Computed values

RPBE gives cubic aluminum arsenide in F-43m, cubic (isotropic in-plane tensile strain, (110) orientation, out-of-plane lattice spacing optimized) (remark: not checked against measurements) an ideal biaxial tensile strength σid (first peak in true stress) of 11.5 GPa and a biaxial engineering strain ε_peak corresponding to the peak stress of 16 %.